Q: What does LDA give for a (100)-oriented surface of alpha-PbO2-type GeO$_{2}$ (4.3 Å film)?
A: The ionization energy is 8.47 eV.

Task: estimate the r2SCAN result for a two-dimensional (2D) nanosheet of BiSb$_{3}$Te$_{6}$ in Cm (3 layers) (remark: doubtful).
Answer: ionization energy 4.66 eV

Task: estimate the HSE06@PBE result for the (0001) surface of akimotoite (MgSiO3) in R-3 (4.6 Å film).
Answer: ionization energy 5.74 eV

Q: What does PBE give for the (11-20) surface of MgCdZn2O4 in P3m1 (6.7 Å film)?
A: The ionization energy is 5.88 eV.